* monoclinic Al3Mo in C2/m: DFT-r2SCAN mean on site force constant (Mo) 256 N/m, mean on site force constant (Al) 148 N/m
* Ca2VO3 in P-3m1: r²SCAN+U mean on site force constant (Ca) 170 N/m, mean on site force constant (V) 185 N/m, mean on site force constant (O) 147 N/m
* Li4Be3P3O12Br sodalite: DFT-r2SCAN mean on site force constant (Li) 62 N/m, mean on site force constant (Be) 268 N/m, mean on site force constant (P) 1073 N/m, mean on site force constant (O) 388 N/m, mean on site force constant (Br) 44 N/m
* double perovskite CoCa2TeO6: r²SCAN+U mean on site force constant (Ca) 129 N/m, mean on site force constant (Co) 157 N/m, mean on site force constant (Te) 752 N/m, mean on site force constant (O) 203 N/m
* Ca2MnTiO6 in P21/c: r²SCAN+U mean on site force constant (Ca) 123 N/m, mean on site force constant (Mn) 438 N/m, mean on site force constant (Ti) 317 N/m, mean on site force constant (O) 198 N/m
* orthorhombic HoSI in Pmmn: r²SCAN+rVV10 mean on site force constant (Ho) 139 N/m, mean on site force constant (S) 120 N/m, mean on site force constant (I) 57 N/m
* orthorhombic InYBa2Te5 in Cmc21: r²SCAN+rVV10 mean on site force constant (Ba) 56 N/m, mean on site force constant (Y) 93 N/m, mean on site force constant (In) 112 N/m, mean on site force constant (Te) 76 N/m
* orthorhombic H3OCdCl3 in Pnma: r²SCAN+rVV10 mean on site force constant (Cd) 89 N/m, mean on site force constant (O) 665 N/m, mean on site force constant (H) 213 N/m, mean on site force constant (Cl) 64 N/m
* Na3Mg(CO3)2Cl in Fd-3: DFT-r2SCAN mean on site force constant (Na) 47 N/m, mean on site force constant (Mg) 172 N/m, mean on site force constant (C) 918 N/m, mean on site force constant (O) 403 N/m, mean on site force constant (Cl) 37 N/m
* orthorhombic MnNa5O4 in Pmn21: r²SCAN+U mean on site force constant (Na) 67 N/m, mean on site force constant (Mn) 318 N/m, mean on site force constant (O) 140 N/m
* monoclinic NiBaN3 in C2/m: DFT-r2SCAN mean on site force constant (Ba) 87 N/m, mean on site force constant (Ni) 351 N/m, mean on site force constant (N) 475 N/m
* tetragonal Sc2La2BaO7 in P42/mnm: DFT-r2SCAN mean on site force constant (Ba) 97 N/m, mean on site force constant (La) 192 N/m, mean on site force constant (Sc) 278 N/m, mean on site force constant (O) 142 N/m
* beta-PbTeO3: DFT-r2SCAN mean on site force constant (Pb) 104 N/m, mean on site force constant (Te) 483 N/m, mean on site force constant (O) 177 N/m
* tetragonal ordered Mg0.25Cd0.75Te in I-42m: r²SCAN+rVV10 mean on site force constant (Mg) 81 N/m, mean on site force constant (Cd) 76 N/m, mean on site force constant (Te) 103 N/m
* LaGaOSe2 in Pca21: DFT-r2SCAN mean on site force constant (La) 155 N/m, mean on site force constant (Ga) 161 N/m, mean on site force constant (O) 118 N/m, mean on site force constant (Se) 122 N/m
* Ca2InRhO6 in P21/c: DFT-r2SCAN mean on site force constant (Ca) 117 N/m, mean on site force constant (In) 249 N/m, mean on site force constant (Rh) 554 N/m, mean on site force constant (O) 170 N/m